{"formula": "CoNi3Si8 (cobalt nickel silicide)", "sg": "Pm-3m", "xc": "r2SCAN meta-GGA", "TCR at 300 K [% per K]": 0.42, "electrical resistivity at 77 K [uOhm cm]": 0.75, "8 nm wire resistivity at 300 K along the best of three axes [uOhm cm]": 28, "current-weighted carrier mean free path ℓ (300 K) [nm]": 30, "Drude scattering time τ at 300 K [fs]": 27, "electronic thermal conductivity from the Wiedemann–Franz law at 300 K [W m⁻¹ K⁻¹]": 93}
{"formula": "PtGeSe4", "sg": "C2/m", "xc": "HSE06+SOC", "S (undoped, τ ∝ 1/DOS, 600 K) [μV/K]": 646, "S (undoped, τ ∝ 1/DOS, 900 K) [μV/K]": 470}
{"formula": "SrZnF4", "sg": "I41/a", "xc": "r2SCAN meta-GGA", "frequency of the strongest Raman-active phonon [1/cm]": 479, "integrated intensity of the strongest Raman line as a percentage of the total": 27, "Raman scattering efficiency of the most intense mode [×10⁻⁹ per cm per sr]": 11, "total Raman efficiency S_tot [×10⁻⁹ per cm per sr]": 41, "isotropic average of the electronic dielectric tensor": 2.22}
{"formula": "anti-CdI2-type disilver monofluoride", "xc": "r2SCAN meta-GGA", "electron-phonon resistivity at 300 K [uOhm cm]": 15, "experiment": "resistivity 90.9 μΩ cm (in the basal plane, 295 K, conductivity, along metallic layers)"}
{"formula": "Y3ScS6 (yttrium scandium sulfide)", "sg": "P21/m", "case": "T/K = 600", "xc": "r2SCAN meta-GGA", "κL [W m⁻¹ K⁻¹]": 1.8, "lattice thermal conductivity κl in the absence of isotopic disorder [W m⁻¹ K⁻¹]": 1.8, "phonon thermal conductivity for a grain size of 100 nm [W m⁻¹ K⁻¹]": 1.5, "lattice thermal diffusivity [mm²/s]": 1.0, "volumetric specific heat at constant volume [MJ/(m³ K)]": 1.82, "heat-capacity-weighted relative anharmonic linewidth (% of phonon frequency)": 3.7}
{"formula": "GaF3", "sg": "R-3c", "case": "electrons", "xc": "HSE06+SOC", "peak τ-scaled power factor σS²/τ at 300 K [×10¹⁰ W/(m K² s)]": 3.0, "peak τ-scaled power factor σS²/τ at 600 K [×10¹⁰ W/(m K² s)]": 8.3, "peak τ-scaled power factor σS²/τ at 900 K [×10¹⁰ W/(m K² s)]": 15}
{"formula": "Gd6WO12 (gadolinium tungsten oxide)", "sg": "R-3", "xc": "PBEsol+U", "remark": "without LO-TO splitting", "highest optical phonon frequency at Γ [1/cm]": 773}
{"formula": "thallium lead triiodide", "sg": "Cmcm", "xc": "r²SCAN and r²SCAN+rVV10", "high-frequency dielectric constant ε∞": 6.15, "ionic dielectric constant": 14.4, "refractive index n": 2.48, "refractive index anisotropy (Δn)": 0.135, "normal-incidence reflectivity from ε∞": 0.181, "electronic polarizability αe [Å³ per formula unit]": 30.6}
{"formula": "AgGeSbO5", "sg": "C2/c", "xc": "HSE06 hybrid DFT", "high-frequency dielectric constant ε∞": 3.67, "refractive index n": 1.92, "refractive index anisotropy (Δn)": 0.051, "normal-incidence reflectivity from ε∞": 0.099, "electronic polarizability αe [Å³ per formula unit]": 11.4}
{"formula": "W2MoSe6 (tungsten molybdenum selenide)", "sg": "P-6m2", "xc": "r²SCAN and r²SCAN+rVV10", "refractive index n⊥ for polarisation normal to c": 3.803, "refractive index for light polarized along the c axis": 2.368}
{"formula": "PbAl2O4", "sg": "Ama2", "xc": "r2SCAN meta-GGA", "remark": "signs depend on the cell's orientation", "second-order non-linear optical coefficient d33 [pm/V]": 3.35, "second-order non-linear optical coefficient d32 [pm/V]": -0.90, "second-order non-linear optical coefficient d31 [pm/V]": 0.29}
{"formula": "CaAs2O6", "sg": "P-31m", "xc": "r2SCAN meta-GGA", "rms thermal displacement of Ca atoms parallel to c at 298 K [Å]": 0.069, "square root of the mean-square displacement (MSD) of Ca along an axis normal to c at 298 K [Å]": 0.084, "rms thermal displacement of As atoms parallel to c at 298 K [Å]": 0.067, "square root of the mean-square displacement (MSD) of As along an axis normal to c at 298 K [Å]": 0.053, "rms thermal displacement of O atoms parallel to c at 298 K [Å]": 0.078, "square root of the mean-square displacement (MSD) of O along an axis normal to c at 298 K [Å]": 0.071}
{"formula": "WMoSe4 (tungsten molybdenum selenide)", "sg": "P-6m2", "xc": "r²SCAN+rVV10 and r²SCAN", "max. thickness-shear k² [%]": 0.1, "maximum effective transverse piezoelectric coefficient e31,f [C m⁻²]": 0.11, "maximum energy harvesting figure of merit [GPa]": 0.1}
{"formula": "scandium sesquitelluride", "sg": "C2/m", "xc": "r²SCAN+rVV10", "remark": "may be too low, without LO-TO splitting", "highest lattice vibrational frequency [1/cm]": 267}
{"formula": "Sc6Al2O (scandium aluminum oxide)", "sg": "Fm-3m", "xc": "r2SCAN meta-GGA", "average phonon frequency of the Sc atoms [1/cm]": 179, "average phonon frequency of the Al atoms [1/cm]": 224, "average phonon frequency of the O atoms [1/cm]": 372}
{"formula": "intermetallic FeCo4Al5", "sg": "P4/mmm", "xc": "r2SCAN meta-GGA", "mean on-site interatomic force constant (IFC) for Fe [N/m]": 156, "mean on-site interatomic force constant (IFC) for Co [N/m]": 200, "mean on-site interatomic force constant (IFC) for Al [N/m]": 178}